Calculated properties

Crystal  Symmetry  Functional  Result  lab value
AlB2-type molybdenum diboride  -  DFT-r2SCAN  lattice constant a 3.019 Å; lattice constant c 3.329 Å; density 7.431 g/cm³; mean distance to the nearest neighbour 1.965 Å; mean distance from Mo to its 12 nearest neighbours 2.410 Å  a = 3.05 Å (AlB2 (C32) type, boron-deficient, near 70 at.% B, X-ray diffraction), density 7.78 g/cm³ (AlB2 type, X-ray density)
wurtzite cadmium selenide  -  DFT-HSE06  lattice constant a 4.349 Å; lattice constant c 7.089 Å; density 5.474 g/cm³; mean distance to the nearest neighbour 2.660 Å; mean distance from Se to its 4 nearest neighbours 2.662 Å  a = 4.309 Å (wurtzite, table headed low temperature), density 5.74 g/cm³ (300 K)
Ga₂LaPd  Cmcm  DFT-r2SCAN  lattice constant a 4.417 Å; lattice constant b 17.95 Å; lattice constant c 4.305 Å; density 7.490 g/cm³; mean distance to the nearest neighbour 2.717 Å; mean distance from Ga to its 3 nearest neighbours 2.532 Å  -
Pd₃S  Cmcm  DFT-r2SCAN  lattice constant a 7.360 Å; lattice constant b 5.351 Å; lattice constant c 6.410 Å; density 9.242 g/cm³; mean distance to the nearest neighbour 2.321 Å; mean distance from S to its 6 nearest neighbours 2.346 Å  Pd3S (orthorhombic high-temperature phase, Ama2): density 9.58 g/cm³ (quenched, direct density measurement)
AuCuSn  I4/mmm  DFT-r2SCAN  lattice constant a 4.120 Å; lattice constant c 12.79 Å; density 11.60 g/cm³; mean distance to the nearest neighbour 2.685 Å; mean distance from Au to its 9 nearest neighbours 2.786 Å  -
AlGaIn₂Sb₄  Cm  DFT-r2SCAN  lattice constant a 14.93 Å; lattice constant b 4.497 Å; lattice constant c 7.780 Å; density 5.251 g/cm³; mean distance to the nearest neighbour 2.708 Å; β of the conventional cell 100.1 °  -